Calculated properties

According to HSE06+D3(BJ)//r2SCAN+rVV10, an adsorbed ruthenium cluster of 4 atoms on single-layer MoSe₂ (lowest form found, unreacted with the surface) (remark: the same calculation in r2SCAN+rVV10 missed its lab check; rests on an intact structure that is metastable against reacting with the surface) has a fragmentation energy into adsorbed clusters of 2 and 2 atoms of 2.37 eV.